DFT results

## trigonal BiSb2Te3 in P-3m1, no. 164
DFT-LDA results
formation energy per atom: -0.13 eV atom⁻¹

## monoclinic HgNO3 in P21, no. 4
r²SCAN results
formation energy per atom: -0.34 eV atom⁻¹

## TaCr2 in P63/mmc
r²SCAN+rVV10 results
formation energy per atom: 0.06 eV atom⁻¹
observed: TaCr2 (phase not stated): formation enthalpy = -6.45 kcal/mol (298 K)

## tetragonal Pd3Ca2Sb4 in I4/mmm, no. 139
r²SCAN results
formation energy per atom: -0.77 eV atom⁻¹

## AgIrS2 in R-3m
r²SCANh results
formation energy per atom: -0.46 eV atom⁻¹

## tetragonal MnNdSi in P4/nmm, no. 129
r²SCAN results
formation energy per atom: -0.62 eV atom⁻¹

## triclinic Al8In7Cu16SbSe16S16 in P1, no. 1
r²SCANh results
formation energy per atom: -0.74 eV atom⁻¹

## CuHg2AlSe4 in I-42m
r²SCAN+rVV10 results
formation energy per atom: -0.47 eV atom⁻¹

## Ca3InO in Pm-3m
r²SCAN results
formation energy per atom: -1.57 eV atom⁻¹

## Ca7Mg(O2)8 in P1
r²SCAN0 results
formation energy per atom: -2.05 eV atom⁻¹

## Ti2CCl2 MXene
vdW-DF3-opt2 results
formation energy per atom: -1.57 eV atom⁻¹

## TbNb6Sn6 in P6/mmm
r²SCAN results
formation energy per atom: -0.36 eV atom⁻¹

## orthorhombic La4SrBaO8 in Pmc21, no. 26
r²SCAN results
formation energy per atom: -3.43 eV atom⁻¹

## monoclinic AgYSrS3 in C2/m, no. 12
r²SCAN results
formation energy per atom: -1.88 eV atom⁻¹

## orthorhombic PdMgEu in Pnma, no. 62
r²SCAN results
formation energy per atom: -0.60 eV atom⁻¹

## monoclinic FeSc2Si2 in C2/m, no. 12
r²SCAN results
formation energy per atom: -0.72 eV atom⁻¹